DFT results

Compound, Case, Theory, Remark, Result
the reaction CH3CHO* + O* → CH2CHO* + OH* on Mo(110), -, RPBE//rev-vdW-DF2, not checked against measurements, "reaction energy E_rxn, non-interacting separate adsorbates 0.76 eV"
bare (100) face of TiN, "reaction [C4H9S]* + WF6 → F* + [C4H9S]WF5 at a full inhibitor layer of butanethiol (bound by BuSH → C4H9S* + ½ H2; 5.6 per nm²), simulation cell cross-section 1.78 nm²", r²SCAN+rVV10, not checked against measurements; other bonds change too; the reference layer relaxed to a lower form, net reaction energy with reactants and products at infinite separation 1.09 eV
otherwise clean GaN(10-10), "reaction CH3* + H* → CH4(g) (recombinative desorption) at two bonded surface atoms (Sc-CH3 and N-H), 1.32 nm² cell", r²SCAN+rVV10, not checked against measurements, ΔE_rxn (separated products) 0.58 eV
amorphous Ta2O5 with 4.7 OH per nm², "reaction pyridine → C5H5N(H)* (in which the surface's O-H bond parts, with what it took from the surface in brackets), 1.27 nm² cell", HSE06-D3(BJ)//r²SCAN+rVV10, not checked against measurements; one patch of a glass that a learned potential made; the product isn't quite the equation's; the slab has a lower form, "reaction energy to the adsorbed products, relative to the separated reactants -1.30 eV"
reaction RuO(dmbd)* → RuO* + dmbd* on Ru(10-11), "dmbd: 2,3-dimethylbutadiene", optB88-vdW//rev-vdW-DF2, this method puts whole depositions too far uphill, "reaction energy E_rxn, non-interacting separate adsorbates -0.19 eV"
the reaction MoOCl4* → MoOCl3* + Cl* on Si-terminated Mo3Si(110), -, optB88-vdW//rev-vdW-DF2, this method puts whole depositions too far uphill, "reaction energy E_rxn, non-interacting separate adsorbates -0.39 eV"
bare (110) face of tungsten, "reaction C7H5O* + H2 → benzaldehyde + H* at a full inhibitor layer of benzaldehyde (bound by benzaldehyde → C7H5O* + ½ H2; 2.0 per nm²), simulation cell cross-section 1.48 nm²", r²SCAN+rVV10, this method missed its lab check on layers' densities and losses, "reaction energy to the adsorbed products, relative to the separated reactants -1.20 eV; net reaction energy with reactants and products at infinite separation 3.59 eV; desorption energy E_des of the gas-phase product 4.79 eV"
"H-transfer step from adsorbed CH2OH to the Cu(111) surface, CH2OH* → CHOH* + H*", -, optB88-vdW//rev-vdW-DF2, not checked against measurements, "reaction energy E_rxn, non-interacting separate adsorbates 0.47 eV"
cyclo[CH2CHCHCHCHCH]* decomposition to C6H6* and adsorbed atomic hydrogen on the (211) surface of iridium, -, optB88-vdW//rev-vdW-DF2, not checked against measurements, "reaction energy E_rxn, non-interacting separate adsorbates -0.40 eV"
"Co–I bond cleavage in adsorbed CoI, leaving Co* and I*, on CoSi2(111) with Si termination", -, r²SCAN+rVV10//rev-vdW-DF2, this method puts whole depositions too far uphill, "reaction energy E_rxn, non-interacting separate adsorbates -0.35 eV"
"cleavage of iodine from surface-bound AlFI2, with AlFI and I both staying adsorbed, on Al3Ti(110) terminated by aluminum", -, rev-vdW-DF2, this method puts whole depositions too far uphill, "reaction energy E_rxn, non-interacting separate adsorbates 0.17 eV"
SiFI* dissociation to SiI* and F* on C54-phase TiSi2(131) with mixed Si/Ti termination (indexed with a < b < c), -, rev-vdW-DF2, not checked against measurements; the surface itself rearranges, "reaction energy E_rxn, non-interacting separate adsorbates 0.07 eV"
Ge(001)-(2×1) with all other surface sites capped by H, "reaction Cl* + H* → HCl(g) (recombinative desorption; both atoms leave one Ge atom) with both atoms from the first of two neighbouring top atoms that aren't dimerised (GeH-Cl and GeH-H), periodic surface cell, 2.56 nm²", ωB97M-V//r²SCAN+rVV10, not checked against measurements, "ΔE_rxn (separated products) 1.63 eV; E_rxn, adsorbed final state, no desorption 1.48 eV; desorption energy E_des (gaseous product) 0.15 eV"
(101) surface of α-cristobalite SiO2 with 4.9 single Si-OH groups per nm², "reaction O-[C3H9Si]* + Ru(EtCp)2 → O-Ru(EtCp)* + [C3H9Si]EtCp (Ru(EtCp)2 = bis(ethylcyclopentadienyl)ruthenium) at a full inhibitor layer of (dimethylamino)trimethylsilane (bound by SiMe3(NMe2) + H* → SiC3H9* + C2H7N; 2.5 per nm²), less one molecule per cell,, simulation cell cross-section 1.63 nm²", rev-vdW-DF2//r²SCAN+rVV10, not checked against measurements; the separated products may be too high, net reaction energy with reactants and products at infinite separation 3.32 eV
amorphous Al2O3 with 7.2 OH per nm², "reaction [C4H9O3P]H* + MoO2Cl2 → [C4H9O3P]MoO2Cl* + HCl at a full inhibitor layer of butylphosphonic acid (bound by BuPO3H2 + OH* → PC4H10O3* + H2O; 5.4 per nm²), less one molecule per cell,, 1.11 nm² cell", optB88-vdW//r²SCAN+rVV10, not checked against measurements; one patch of a glass that a learned potential made; the reference layer relaxed to a lower form; the slab has a lower form, "reaction energy to the adsorbed products, relative to the separated reactants -0.52 eV; net reaction energy with reactants and products at infinite separation -0.49 eV"
cleavage of the bond between Al and the N(CH3)2 ligand in Al(N(CH3)2)Cl* yielding AlCl* and N(CH3)2* on Al-terminated γ-TiAl(110), -, r²SCAN+rVV10//rev-vdW-DF2, this method puts whole depositions too far uphill; the slab's lower magnetic state isn't used, "reaction energy E_rxn, non-interacting separate adsorbates 0.47 eV"
the reaction SiF3* → SiF2* + F* on Si-terminated PtSi(011) (axes b < a < c), -, rev-vdW-DF2, not checked against measurements, "reaction energy E_rxn, non-interacting separate adsorbates -0.14 eV"
Si0.5Ge0.5(100)-(2×1) with one H per dimer atom, "etch step (*Ge)2GeH2 + H(g) → (*Ge)GeH3 + *Ge• (H• breaking the Ge-Ge back bond; once the site has reacted with 1 H2), 1.22 nm^2 surface supercell", r²SCAN+rVV10, not checked against measurements; one random arrangement of the alloy, "energy of reaction, separated reactants to product -1.09 eV"
SiCl3F* → SiCl2F* + Cl* on Ni/Si-terminated NiSi(111), -, rev-vdW-DF2, not checked against measurements, "reaction energy E_rxn, non-interacting separate adsorbates -1.43 eV"
reaction Mo(cyclo[CCHCHCHCHCH])(C6H6)* → Mo(C6H6)* + cyclo[CCHCHCHCHCH]* on Mo/N-terminated β-Mo2N(001), -, RPBE//rev-vdW-DF2, this method puts whole depositions too far uphill, "reaction energy E_rxn, non-interacting separate adsorbates 0.11 eV"
the reaction AlH2* → AlH* + H* on Al/Ir-terminated IrAl(110), -, optB88-vdW//rev-vdW-DF2, this method puts whole depositions too far uphill; a bond is so stretched that an adsorbate may be little more than its pieces, "reaction energy E_rxn, non-interacting separate adsorbates -0.08 eV"
dissociation step *CH2C → *CH2 + *C on the Si-terminated (110) facet of Mo5Si3, -, r²SCAN+rVV10//rev-vdW-DF2, not checked against measurements, "reaction energy E_rxn, non-interacting separate adsorbates 0.77 eV"
"cleavage of hydrogen from surface-bound CH3, with CH2 and H both staying adsorbed, on RuAl(100) terminated by aluminum", -, optB88-vdW//rev-vdW-DF2, not checked against measurements, "reaction energy E_rxn, non-interacting separate adsorbates 0.70 eV"
a-SiO_x with x = 1.5 (simulation cell: Si44O66), "reaction Si-Si + HF → Si-F + H-Si of one molecule with one Si-Si bond, at one 2.37 Å bond picked for a low product, with the attacked Si bonded to 3 O and 1 Si, and the leaving Si to 2 O and 2 Si at angles of 99°, 109° and 117° to the bond", r²SCAN on r²SCAN+rVV10 geometries, the same calculation in r2SCAN+rVV10 missed its lab check on reaction energies; the glass is a bond-switching model, energy of the product minus that of the free molecule plus the empty glass -1.81 eV
reaction W((CH3)3CN)2* → W((CH3)3CN)* + (CH3)3CN* on Si-terminated tetragonal WSi2(112), -, r²SCAN+rVV10//rev-vdW-DF2, this method puts whole depositions too far uphill, "reaction energy E_rxn, non-interacting separate adsorbates 0.03 eV"
Si(100) 2×1 with both atoms of every dimer bearing one F, "etch step (*Ge)SiF3 + *Ge-F → *Ge + *Ge + SiF4(g) (SiF4 leaving, with a neighbour's F; once the site has reacted with 2 F2; Ge in place of three of the site's Si neighbours), 1.18 nm^2 surface supercell", rev-vdW-DF2//r²SCAN+rVV10, not checked against measurements, "energy of reaction to the adsorbed products, desorption energy not included -0.75 eV"
amorphous TiO2 surface with an OH density of 4.1 nm⁻², "reaction O-H* + TiCl4 → O-TiCl3* + HCl at a full inhibitor layer of butanethiol (bound by BuSH + OH* → C4H9S* + H2O; 2.7 per nm²), simulation cell cross-section 1.46 nm²", optB88-vdW//r²SCAN+rVV10, not checked against measurements; one patch of a glass that a learned potential made; the separated products may be too high, net reaction energy with reactants and products at infinite separation -0.46 eV
amorphous Si3N4 with 4.3 NH2 and 4.3 NH per 100 Å² of surface, "reaction [C2H4S2]H* + HfCl4 → [C2H4S2]HfCl3* + HCl at a full inhibitor layer of 1,2-ethanedithiol (bound by ethanedithiol + NH2* → C2H5S2* + NH3; 3.4 per nm²), less one molecule per cell,, simulation cell cross-section 1.16 nm²", rev-vdW-DF2//r²SCAN+rVV10, not checked against measurements; its edge-sharing tetrahedra may be unusually reactive; one patch of a glass that a learned potential made; the reference layer relaxed to a lower form; the slab has a lower form, "reaction energy to the adsorbed products, relative to the separated reactants -0.03 eV; net reaction energy with reactants and products at infinite separation 0.45 eV"
the reaction SiI* + H* → HI* + Si* on Si-terminated NiSi2(111), -, RPBE//rev-vdW-DF2, not checked against measurements, "reaction energy E_rxn, non-interacting separate adsorbates 0.85 eV"
reaction (Cp)* → CHCHCHCHCH* on Rh(111) precovered with 3.0 I per nm², cell cross-section 1.01 nm^2, optB88-vdW//rev-vdW-DF2, not checked against measurements, "reaction energy E_rxn, non-interacting separate adsorbates 0.58 eV"
reaction Ta(N(CH3)2)* → Ta(CH3NCH2)* + H* on N-terminated ε-TaN(10-11), -, RPBE//rev-vdW-DF2, this method puts whole depositions too far uphill, "reaction energy E_rxn, non-interacting separate adsorbates -0.75 eV"
NiAl(110) with 1.1 F per nm² on its terrace, "etch step *NiF + *F → NiF2(g) (the Ni is an adatom, and takes F from the terrace), 0.92 nm² cell", rev-vdW-DF2//r²SCAN+rVV10, not checked against measurements; its electronic state is in doubt, "energy of reaction to the adsorbed products, desorption energy not included 0.17 eV; energy change to the adsorbed product in its lowest-energy binding mode found -0.08 eV"